Computed values

We ran MS0 on the (100) surface of BaSrCa2Sb2O (I4mm) (12.0 Å film) and found that its work function is 2.94 eV.

When Ta2NbO6(100) (No. 136) (9.9 Å thick film) is calculated with DFT (r2SCAN), the E_vac − E_VBM is 5.08 eV.

We ran hybrid DFT (HSE06) on a neutral Sb-on-Pd antisite in PdCu4Sb (F-43m) (24-atom cell, from the pure elements) (remark: doubtful: it includes the strain energy of another functional's geometry) and found that its formation energy E_f is 0.86 eV.

When Ba2Zn2PAsO(010) (No. 8) (8.1 Å thick film) is calculated with GAM, the E_vac − E_VBM is 3.67 eV.

We ran HSEsol on Ti2GeO6(110) (No. 15) (7.7 Å thick film) (remark: doubtful: it includes the strain energy of another functional's geometry) and found that its surface energy is 0.27 J m-2.

We ran WC on Sr2Mg5Ag5 (No. 47) and found that its formation energy per atom is -0.26 eV atom⁻¹.

When a substitutional Sn impurity at the Al site (SnAl) in Ag4Zn2Al (No. 65) (substitution level 1/4) is calculated with DFT (r2SCAN) (remark: doubtful), the energy of substitution is 0.48 eV.

When SnHg3S4 (No. 121) is calculated with PET-OMAD-S (machine-learned potential), the single-crystal elastic constant C11 is 59.13 GPa, the single-crystal elastic constant C12 is 53.93 GPa, the single-crystal elastic constant C13 is 49.35 GPa, the single-crystal elastic constant C33 is 55.09 GPa and the single-crystal elastic constant C44 is -25.79 GPa.

When a substitutional Zn impurity at the Ga site (ZnGa) (next to 1 P and 3 Sb) in InGa3P3Sb (No. 156) (substitution level 1/12) is calculated with DFT (r2SCAN) (remark: doubtful: the moment doesn't fit the electron count, so bands are partly filled on this k-mesh), the M_tot per cell is 0.556 μB and the maximum site-projected spin moment is 0.070 μB.

We ran hybrid DFT (HSE06) on VAu8(001) (No. 139) (6.0 Å thick film) (remark: not the ground state) and found that its net magnetization is 0.34 μB per atom.

We ran hybrid DFT (HSE06) on Cd2Mg3ZnS6 (No. 6) and found that its computed energy band gap is 3.19 eV.

We ran DFT (LDA) on a neutral As-on-Sb antisite (site 1 of 2) in In4AsSb3 (I-42m) (32-atom cell) and found that its computed E_gap (HOMO-LUMO) is 0.000 eV.

When La2IrPd (Fm-3m) is calculated with SOGGA, the computed energy band gap is 0.00 eV.

When Zn3Se2Te(010) (No. 9) (18.4 Å thick film) is calculated with hybrid DFT (HSE06), the computed energy band gap is 2.42 eV.

When TiV3(100) (No. 129) (6.0 Å thick film) is calculated with DFT (LDA) (remark: doubtful: it includes the strain energy of another functional's geometry), the surface energy is 2.71 J m-2.

When a substitutional As impurity at the Sb site (AsSb) in Ga4SnSb2Se (No. 121) (substitution level 1/10) is calculated with N12, the computed E_gap (HOMO-LUMO) is 0.110 eV.